First-principles data

## Ga7AlAs8 [F-43m], Cu on Ga's site, an ordered alloy, on the 4a site with 4 As neighbours at a mean 2.46 Å
HSE results
remark: a further charge may be stable; this method missed its lab check
highest stable charge: 0.00 e
lowest stable charge: -2 e